{"compound": "zinc-blende boron phosphide", "space_group": "F-43m, cubic", "system": "Sr_B", "method": "HSE", "nearest-neighbour distance d_NN of Sr (neighbour: P), charge +1 [Å]": 2.44, "Δr(Sr) from the lattice site, q = +1 [Å]": 0.86, "nearest-neighbour distance d_NN of Sr (neighbour: P), charge 0 [Å]": 2.48, "Δr(Sr) from the lattice site, q = 0 [Å]": 0.85, "nearest-neighbour distance d_NN of Sr (neighbour: P), charge -1 [Å]": 2.52, "Δr(Sr) from the lattice site, q = -1 [Å]": 0.84}
{"compound": "H-terminated Si0.5Ge0.5(100)-(2×1) with one H per dimer atom", "system": "etch step (*Ge)(*Si)Ge(OH)2 + H2O(g) + H2O(g) → (*Si)Ge(OH)3 + *GeH + H2O(g) (H2O breaking the Ge-Ge back bond, with a second H2O as the proton's relay; once the site has reacted with 1 H2O), Ge centre, initial d(Ge–O) = 1.79, 1.80 Å, d(Ge–Si) = 2.40 Å, d(Ge–Ge) = 2.44 Å, breaking the bond initially 2.44 Å long, 1.22 nm² cell", "method": "rev-vdW-DF2//r²SCAN+rVV10", "remark": "r2SCAN+rVV10 missed its lab check on barriers; one random arrangement of the alloy", "activation energy from the adsorbed state [eV]": 2.19, "transition-state energy relative to the separated reactants [eV]": 1.17, "E(TS) − E(adsorbed products) [eV]": 1.26}
{"compound": "transition state for S diffusion into Ti(0001)", "system": "S areal density 1.9 nm⁻², path endpoints: lowest-energy subsurface sites ≤ 2.15 Å and 2.15–4.3 Å deep", "method": "rev-vdW-DF2", "remark": "magnetic, but relaxed without spin", "vertical position of S above the clean surface's outermost atoms [Å]": -2.16, "S–Ti nearest-neighbour distance [Å]": 2.26, "S Bader charge [e]": -1.62}
{"compound": "nickel disilicide", "space_group": "Fm-3m, cubic", "system": "Pd_Ni", "method": "PBEsol on r²SCAN geometries", "remark": "not checked against measurements", "solution energy of Pd relative to bulk Pd and bulk Ni [eV]": 0.72}
{"compound": "intermediate in the aqueous cleavage of the Si-O bond of Si(CH3)2-O in the ring Si(CH3)2O(SiH2O) (a cluster model of a low-k organosilicate) by water (helped by H3PO4)", "system": "3 further explicit waters, etchant at 1 mol/L, associative path; at this point: adduct", "method": "B3LYP-D4/C-PCM", "Si-O bond distance (bond to the leaving group) [Å]": 1.756}
{"compound": "amorphous mixed oxide of indium, gallium and zinc in the atomic proportions 3:1:1", "system": "O atom (bonded to 2 In and 1 Zn; 3.80 Å from the defect) at an O vacancy (charge +2; the missing O was bonded to 2 In and 1 Ga; nearest metals Ga at 1.7 Å, In at 2.1 Å, In at 2.3 Å, In at 3.2 Å and Ga at 3.3 Å)", "method": "r²SCAN", "remark": "not checked against measurements; a learned potential made the glass; without the cell's charged background, about 0.2 eV higher per unit of positive charge; with the core hole its sign may differ", "initial-state O 1s core-level shift (CLS) from the mean O binding energy in the defect-free film [eV]": -0.88, "initial-state O 1s core-level shift (CLS) from the same atom's binding energy in the pristine structure [eV]": -0.18}
{"compound": "rutile SnO2", "space_group": "P42/mnm", "system": "Tc on Sn's site, charge 0, spin 3/2, about D2h symmetry, nucleus: O with 3 Sn at 2.06 to 2.07 Å, 3.81 Å from the atom with the most spin, mean of 4 alike", "method": "r²SCAN on HSE06 geometries", "nuclear quadrupole coupling constant of ¹⁷O [MHz]": 6.37, "∫(ρ↑ − ρ↓) dV over the atom's Voronoi cell [electrons]": 0.006}
{"compound": "N adatom on a bare Ru(10-10) slab", "system": "θ = 1.09 nm⁻²", "method": "r²SCAN+rVV10", "remark": "this method missed its lab check", "E_slab+ads − E_slab − E_ads,free [eV]": -5.64, "adsorption energy with respect to 1/2 N2(g) [eV]": -0.85}